We ran scalar-relativistic CCSD(T) on a neutral Ar atom interacting with a neutral K atom in vacuum (b = 0 trajectory on the lowest electronic state found, as a function of relative translational energy) (remark: not checked against measurements) and found that its closest-approach distance at 1000 eV is 0.4623 Å and its closest-approach distance at 3000 eV is 0.2989 Å. We ran scalar-relativistic CCSD(T) on an isolated Kr⁰–Kr⁰ atom pair (b = 0 trajectory on the lowest electronic state found, as a function of relative translational energy) (remark: the same calculation in r2SCAN missed its lab check on noble gases' repulsion below 80 eV) and found that its closest-approach distance at 1000 eV is 0.624 Å. We ran scalar-relativistic MP2 on an isolated pair of neutral Cr and Os atoms (lowest electronic state found, head-on collision, by centre-of-mass energy) (remark: not checked against measurements; lacks spin-orbit coupling, which matters here; less sure, as one determinant describes the pair poorly; far from CCSD(T), as second order isn't enough) and found that its closest-approach distance at 1 eV is 1.501 Å, its closest-approach distance at 3 eV is 1.466 Å and its closest-approach distance at 10 eV is 1.376 Å. When an isolated pair of neutral Zn and Hg atoms (lowest electronic state found, head-on collision, by centre-of-mass energy) is calculated with scalar-relativistic r2SCAN (remark: not checked against measurements), the closest-approach distance at 1000 eV is 0.671 Å and the closest-approach distance at 3000 eV is 0.4951 Å. We ran scalar-relativistic PBE0 on a neutral Ag atom interacting with a neutral Cs atom in vacuum (b = 0 trajectory on the lowest electronic state found, as a function of relative translational energy) (remark: not checked against measurements) and found that its closest-approach distance at 1000 eV is 0.730 Å and its closest-approach distance at 3000 eV is 0.527 Å. When a neutral C atom interacting with a neutral Mg atom in vacuum (b = 0 trajectory on the lowest electronic state found, as a function of relative translational energy) is calculated with scalar-relativistic Hartree-Fock (remark: not checked against measurements), the closest-approach distance at 1000 eV is 0.271 Å and the closest-approach distance at 3000 eV is 0.147 Å. When a neutral Sb atom interacting with a neutral Pb atom in vacuum (b = 0 trajectory on the lowest electronic state found, as a function of relative translational energy) is calculated with scalar-relativistic PBE0 (remark: not checked against measurements; lacks spin-orbit coupling, which matters here), the closest-approach distance at 1 eV is 2.097 Å, the closest-approach distance at 3 eV is 2.000 Å, the closest-approach distance at 10 eV is 1.810 Å, the closest-approach distance at 30 eV is 1.576 Å and the closest-approach distance at 100 eV is 1.294 Å. We ran scalar-relativistic ωB97M-V on a neutral Ga atom interacting with a neutral Cd atom in vacuum (b = 0 trajectory on the lowest electronic state found, as a function of relative translational energy) (remark: not checked against measurements) and found that its closest-approach distance at 1000 eV is 0.630 Å and its closest-approach distance at 3000 eV is 0.4552 Å.